First-principles data

When Ru4IrCoSi2 (space group P-4m2) (on the lattice of Fe4IrCoSi2) is calculated with r2SCAN, the magnetic moment is 0.73 μB per atom.